Simulation summary

Calculations on gaseous Pd(CO) (name: carbonylpalladium) with binary-encounter-Bethe (BEB) theory on Hartree-Fock orbitals with an ωB97M-V threshold (remark: not checked against measurements; Hartree-Fock's electronic state may differ from DFT's) yield an electron-impact ionisation rate coefficient for Maxwellian electrons at kT = 2 eV of 3.6e-16 m³/s, an electron-impact ionisation rate coefficient for Maxwellian electrons at kT = 3 eV of 2.4e-15 m³/s, an electron-impact ionisation rate coefficient for Maxwellian electrons at kT = 5 eV of 1.4e-14 m³/s and an electron-impact ionisation rate coefficient for Maxwellian electrons at kT = 10 eV of 6.3e-14 m³/s. Calculations on gaseous mmp (name: 1-methoxy-2-methyl-2-propoxyl radical) with binary-encounter-Bethe (BEB) theory on Hartree-Fock orbitals with an ωB97M-V threshold (remark: not checked against measurements) yield an electron-impact ionisation rate coefficient for Maxwellian electrons at kT = 2 eV of 2.2e-16 m³/s, an electron-impact ionisation rate coefficient for Maxwellian electrons at kT = 3 eV of 1.9e-15 m³/s, an electron-impact ionisation rate coefficient for Maxwellian electrons at kT = 5 eV of 1.4e-14 m³/s and an electron-impact ionisation rate coefficient for Maxwellian electrons at kT = 10 eV of 8.8e-14 m³/s. Calculations on gaseous GaH2(OtBu) (name: (tert-butoxo)dihydridogallium) with binary-encounter-Bethe (BEB) theory on Hartree-Fock orbitals with an ωB97M-V threshold (remark: not checked against measurements) yield an electron-impact ionisation rate coefficient for Maxwellian electrons at kT = 2 eV of 2.4e-16 m³/s, an electron-impact ionisation rate coefficient for Maxwellian electrons at kT = 3 eV of 2.2e-15 m³/s, an electron-impact ionisation rate coefficient for Maxwellian electrons at kT = 5 eV of 1.7e-14 m³/s and an electron-impact ionisation rate coefficient for Maxwellian electrons at kT = 10 eV of 9.7e-14 m³/s. With binary-encounter-Bethe (BEB) theory on Hartree-Fock orbitals with an ωB97M-V threshold, we obtain for gaseous SiCl(NHMe) (name: chloro(methylamido)silicon) (remark: not checked against measurements) an electron-impact ionisation rate coefficient for Maxwellian electrons at kT = 2 eV of 3.6e-16 m³/s, an electron-impact ionisation rate coefficient for Maxwellian electrons at kT = 3 eV of 2.7e-15 m³/s, an electron-impact ionisation rate coefficient for Maxwellian electrons at kT = 5 eV of 1.7e-14 m³/s and an electron-impact ionisation rate coefficient for Maxwellian electrons at kT = 10 eV of 8.3e-14 m³/s. With binary-encounter-Bethe (BEB) theory on Hartree-Fock orbitals with an ωB97M-V threshold, we obtain for gaseous GaH (name: gallium monohydride) (remark: not checked against measurements) an electron-impact ionisation rate coefficient for Maxwellian electrons at kT = 2 eV of 4.6e-16 m³/s, an electron-impact ionisation rate coefficient for Maxwellian electrons at kT = 3 eV of 2.5e-15 m³/s, an electron-impact ionisation rate coefficient for Maxwellian electrons at kT = 5 eV of 1.1e-14 m³/s and an electron-impact ionisation rate coefficient for Maxwellian electrons at kT = 10 eV of 4.3e-14 m³/s. Calculations on gaseous Hf(tBu)(OMe)3 (name: (tert-butyl)trimethoxohafnium) with binary-encounter-Bethe (BEB) theory on Hartree-Fock orbitals with an ωB97M-V threshold (remark: not checked against measurements; Hartree-Fock's electronic state may differ from DFT's) yield an electron-impact ionisation rate coefficient for Maxwellian electrons at kT = 2 eV of 7.3e-16 m³/s, an electron-impact ionisation rate coefficient for Maxwellian electrons at kT = 3 eV of 5.2e-15 m³/s, an electron-impact ionisation rate coefficient for Maxwellian electrons at kT = 5 eV of 3.3e-14 m³/s and an electron-impact ionisation rate coefficient for Maxwellian electrons at kT = 10 eV of 1.8e-13 m³/s. With binary-encounter-Bethe (BEB) theory on Hartree-Fock orbitals with an ωB97M-V threshold, we obtain for gaseous VO2F (name: fluorodioxovanadium) (remark: not checked against measurements; its ionization threshold is unsure; Hartree-Fock's electronic state may differ from DFT's) an electron-impact ionisation rate coefficient for Maxwellian electrons at kT = 2 eV of 3.6e-17 m³/s, an electron-impact ionisation rate coefficient for Maxwellian electrons at kT = 3 eV of 4.5e-16 m³/s, an electron-impact ionisation rate coefficient for Maxwellian electrons at kT = 5 eV of 4.3e-15 m³/s and an electron-impact ionisation rate coefficient for Maxwellian electrons at kT = 10 eV of 3e-14 m³/s. With binary-encounter-Bethe (BEB) theory on Hartree-Fock orbitals with an ωB97M-V threshold, we obtain for gaseous In(EtCp)Me2 (name: (ethylcyclopentadienyl)dimethylindium) (remark: not checked against measurements) an electron-impact ionisation rate coefficient for Maxwellian electrons at kT = 2 eV of 1.2e-15 m³/s, an electron-impact ionisation rate coefficient for Maxwellian electrons at kT = 3 eV of 7.4e-15 m³/s, an electron-impact ionisation rate coefficient for Maxwellian electrons at kT = 5 eV of 4e-14 m³/s and an electron-impact ionisation rate coefficient for Maxwellian electrons at kT = 10 eV of 1.9e-13 m³/s. Calculations on gaseous Si(allyl)F3 (name: (allyl)trifluorosilane) with binary-encounter-Bethe (BEB) theory on Hartree-Fock orbitals with an ωB97M-V threshold (remark: not checked against measurements) yield an electron-impact ionisation rate coefficient for Maxwellian electrons at kT = 2 eV of 1.4e-16 m³/s, an electron-impact ionisation rate coefficient for Maxwellian electrons at kT = 3 eV of 1.3e-15 m³/s, an electron-impact ionisation rate coefficient for Maxwellian electrons at kT = 5 eV of 9.4e-15 m³/s and an electron-impact ionisation rate coefficient for Maxwellian electrons at kT = 10 eV of 5.9e-14 m³/s. With binary-encounter-Bethe (BEB) theory on Hartree-Fock orbitals with an ωB97M-V threshold, we obtain for gaseous GaMe2(nPr) (name: dimethyl(propyl)gallium) (remark: not checked against measurements) an electron-impact ionisation rate coefficient for Maxwellian electrons at kT = 2 eV of 3.9e-16 m³/s, an electron-impact ionisation rate coefficient for Maxwellian electrons at kT = 3 eV of 3.2e-15 m³/s, an electron-impact ionisation rate coefficient for Maxwellian electrons at kT = 5 eV of 2.2e-14 m³/s and an electron-impact ionisation rate coefficient for Maxwellian electrons at kT = 10 eV of 1.2e-13 m³/s. With binary-encounter-Bethe (BEB) theory on Hartree-Fock orbitals with an ωB97M-V threshold, we obtain for gaseous PH2(OiPr) (name: isopropoxyphosphine) (remark: not checked against measurements) an electron-impact ionisation rate coefficient for Maxwellian electrons at kT = 2 eV of 2.5e-16 m³/s, an electron-impact ionisation rate coefficient for Maxwellian electrons at kT = 3 eV of 2.2e-15 m³/s, an electron-impact ionisation rate coefficient for Maxwellian electrons at kT = 5 eV of 1.5e-14 m³/s and an electron-impact ionisation rate coefficient for Maxwellian electrons at kT = 10 eV of 8.4e-14 m³/s. Calculations on gaseous WF(OH) (name: fluoro(hydroxo)tungsten) with binary-encounter-Bethe (BEB) theory on Hartree-Fock orbitals with an ωB97M-V threshold (remark: not checked against measurements; Hartree-Fock's electronic state may differ from DFT's; a ground state's spin is unsure) yield an electron-impact ionisation rate coefficient for Maxwellian electrons at kT = 2 eV of 4.6e-16 m³/s, an electron-impact ionisation rate coefficient for Maxwellian electrons at kT = 3 eV of 2.7e-15 m³/s, an electron-impact ionisation rate coefficient for Maxwellian electrons at kT = 5 eV of 1.3e-14 m³/s and an electron-impact ionisation rate coefficient for Maxwellian electrons at kT = 10 eV of 5.7e-14 m³/s. Calculations on gaseous Ta(NH2)5 (name: pentaamidotantalum) with binary-encounter-Bethe (BEB) theory on Hartree-Fock orbitals with an ωB97M-V threshold (remark: not checked against measurements; Hartree-Fock's electronic state may differ from DFT's) yield an electron-impact ionisation rate coefficient for Maxwellian electrons at kT = 2 eV of 5.7e-16 m³/s, an electron-impact ionisation rate coefficient for Maxwellian electrons at kT = 3 eV of 4.1e-15 m³/s, an electron-impact ionisation rate coefficient for Maxwellian electrons at kT = 5 eV of 2.5e-14 m³/s and an electron-impact ionisation rate coefficient for Maxwellian electrons at kT = 10 eV of 1.2e-13 m³/s. With binary-encounter-Bethe (BEB) theory on Hartree-Fock orbitals with an ωB97M-V threshold, we obtain for gaseous V(NMe2)2 (name: bis(dimethylamido)vanadium) (remark: not checked against measurements; Hartree-Fock's electronic state may differ from DFT's) an electron-impact ionisation rate coefficient for Maxwellian electrons at kT = 2 eV of 1.1e-15 m³/s, an electron-impact ionisation rate coefficient for Maxwellian electrons at kT = 3 eV of 5.9e-15 m³/s, an electron-impact ionisation rate coefficient for Maxwellian electrons at kT = 5 eV of 3e-14 m³/s and an electron-impact ionisation rate coefficient for Maxwellian electrons at kT = 10 eV of 1.4e-13 m³/s. With binary-encounter-Bethe (BEB) theory on Hartree-Fock orbitals with an ωB97M-V threshold, we obtain for gaseous AlCl2Br (name: bromodichloroaluminium) (remark: not checked against measurements) an electron-impact ionisation rate coefficient for Maxwellian electrons at kT = 2 eV of 1.9e-16 m³/s, an electron-impact ionisation rate coefficient for Maxwellian electrons at kT = 3 eV of 2e-15 m³/s, an electron-impact ionisation rate coefficient for Maxwellian electrons at kT = 5 eV of 1.5e-14 m³/s and an electron-impact ionisation rate coefficient for Maxwellian electrons at kT = 10 eV of 8.5e-14 m³/s. Calculations on gaseous BH2(OEt) (name: ethoxyborane) with binary-encounter-Bethe (BEB) theory on Hartree-Fock orbitals with an ωB97M-V threshold (remark: not checked against measurements) yield an electron-impact ionisation rate coefficient for Maxwellian electrons at kT = 2 eV of 9.5e-17 m³/s, an electron-impact ionisation rate coefficient for Maxwellian electrons at kT = 3 eV of 1e-15 m³/s, an electron-impact ionisation rate coefficient for Maxwellian electrons at kT = 5 eV of 8.5e-15 m³/s and an electron-impact ionisation rate coefficient for Maxwellian electrons at kT = 10 eV of 5.3e-14 m³/s.